First-principles data

Task: estimate the r2SCAN ΔSCF on r2SCAN+rVV10 geometries result for a surface Ru atom (bonded to 6 Al and 4 Ru, and to 2 C of the adsorbate; 0.2 Å above the adsorbate-free surface's top heavy atom; one of 2 alike) beside intact adsorbed phenol on bare (110) face of RuAl (surface coverage 1.00 nm⁻²) (remark: its lab check passed, but had no case like this).
Answer: core-level Ru 3d5/2 binding-energy shift (relative to the substrate's own line) 0.22 eV, initial-state part of the Ru 3d5/2 shift (relative to the substrate's own line) 0.20 eV and final-state (screening) part of the Ru 3d5/2 shift (relative to the substrate's own line) 0.02 eV

Task: estimate the r2SCAN+rVV10 result for the reaction Ti-O + H2S → Ti-SH + H-O of one molecule with one Ti-O bond in TiO2 glass (attack at Ti 5-fold coordinated by O, leaving O 2-fold coordinated by Ti with a 143° bond angle, one 2.08 Å bond chosen for low TS and product energies) (remark: not checked against measurements; a learned potential made the glass; other bonds change too; the search is unsure in glasses with a metal; includes a lasting rearrangement of the glass).
Answer: energy of the molecule beside the bond before it reacts (relative to the free gas and the empty glass) 0.32 eV

Q: What does r²SCAN give for an O atom (bonded to 2 In and 2 Ga; 3.85 Å from the defect) at interstitial H (charge +1; as a hydroxyl; nearest metals Ga at 2.4 Å, Ga at 2.5 Å, In at 2.7 Å, Ga at 2.9 Å and Ga at 3.0 Å) in amorphous In-Ga-Zn-O (In:Ga:Zn = 2:3:1) (remark: not checked against measurements; a learned potential made the glass; without the cell's charged background, about 0.2 eV higher per unit of positive charge; with the core hole its sign may differ)?
A: The initial-state O 1s binding-energy shift (relative to its element's mean in the defect-free film) is 0.44 eV and the initial-state O 1s binding-energy shift (relative to the same atom without the defect) is 0.21 eV.

Q: What does r2SCAN+rVV10 give for a substrate-free ZrO2 film with a thickness of 6 cation layers, cut parallel to the (010) plane of the polar Pca21 crystal (polarization along c, NH3 adsorbed on both sides, 2 per side per 27 Å² surface cell) (remark: not checked against measurements)?
A: The surface energy (mean of both faces, relative to the crystal and free NH3 at 0 K) is 0.47 J/m2 and the energy relative to the bulk monoclinic (P21/c) phase and free NH3 at 0 K is 165.1 meV per cation.